Computed values

compound & case & method & remark & result \\
\hline
Si & substitutional lithium dopant, charge state -1, 2 unpaired electrons, free-carrier scattering neglected, defect concentration 1 × 10²⁰ cm⁻³ & HSE06 (partly with r²SCAN force constants) + T-matrix and Boltzmann transport & the same calculation in r2SCAN missed its lab check on dopants that give free carriers; leaves out scattering by the defect's spin or reorientation; rough, as its electronic state depends on the k-points; rough, as an atom is too loosely held to be harmonic & lattice thermal conductivity κ_L at 200 K 47.0 W/(m K); lattice thermal conductivity κ_L at 400 K 35.3 W/(m K); lattice thermal conductivity κ_L at 600 K 28.1 W/(m K) \\
amorphous InGaZnO4 with 6.9 OH per nm² & reaction O-H* + O-Ta(NMe2)4* → (O)2Ta(NMe2)3* + HNMe2 (later ligand exchange; following O-H* + Ta(NMe2)5 → O-Ta(NMe2)4* + HNMe2; the grafted Ta is bonded to two O of the surface), 1.16 nm² cell & RPBE//r²SCAN+rVV10 & not checked against measurements; one patch of a glass that a learned potential made & ΔE_rxn (separated products) 0.40 eV; ΔE_r to the adsorbed product state, prior to desorption 0.77 eV; E_des (product) -0.36 eV \\
bare monoclinic HfO2(001) & ordered monolayer of the thiol C12H10S (R-SH → RS* + H*, R = biphenyl-4-yl, H* on a surface anion) & rev-vdW-DF2 & not checked against measurements; a small difference, which magnifies errors; at one density or more, includes a rearrangement of the surface & incremental reaction energy per added molecule (2.53 → 3.79 nm⁻², negative if exothermic) -1.7 eV \\
HF adspecies on the Al termination of Al3Ti(110) & - & detailed balance with unit sticking on RPBE//rev-vdW-DF2 & the same calculation in rev-vdW-DF2 missed its lab check on binding energies & log10 of the desorption rate constant in s⁻¹ at 200 °C 12.1; log10 of the desorption rate constant in s⁻¹ at 300 °C 12.3; log10 of the desorption rate constant in s⁻¹ at 400 °C 12.3 \\
the reaction CH2CCHC* + O* → CHCCHC* + OH* on Ir(111) & - & rev-vdW-DF2 & this method missed its lab check; a much lower path may exist & activation barrier with respect to the separately adsorbed reactants 1.56 eV \\
Cu at the coincidence heterointerface of Rh(111) on Si-terminated 3C-SiC(111) & minimum-energy site, areal solute density 1/0.75 nm⁻², commensurate 4:3 surface cells, θ = 30°, ε(SiC) = 0.7%, 0.7% & r2SCAN & an idealized interface, with no sites tried inside the SiC & minimum Cu-Rh distance from the solute 2.62 Å; minimum Cu-C distance from the solute 2.78 Å; minimum Cu-Si distance from the solute 2.86 Å; net atomic charge of the Cu solute (Bader) 0.24 e; local magnetic moment of the Cu solute from Hirshfeld analysis 0.00 μB; Voronoi volume of the Cu solute 14.0 Å3 \\
one added water molecule (whole or as two hydroxyls) in amorphous In-Ga-Zn oxide (In:Ga:Zn = 2:1:3) & at a site beside a void where it rests at charge 0 as two hydroxyls, with O bonded to Zn at 2.16 Å, In at 2.19 Å, Zn at 2.29 Å, and O bonded to Zn at 2.02 Å, Zn at 2.16 Å, In at 2.16 Å, Fermi level at the conduction band minimum, against water vapour & DD-PBE0 & a learned potential made the glass; not checked against measurements, and a related check on crystals missed; without dispersion; one site in one model & charged-state formation energy (q = 0) -1.57 eV \\
Sc-for-Al substitution at the (21-30) 180° domain wall of wurtzite-structure AlN & +4% biaxial basal-plane strain, IDB* whose step shifts kinks spaced 2½ cells apart, defect in charge state 0, 83 Å² of boundary per defect & r²SCAN+rVV10 & not checked against measurements & defect binding energy at the domain wall, where positive values favour binding 0.156 eV; abs(ΔE) between the two domains 0.000 eV \\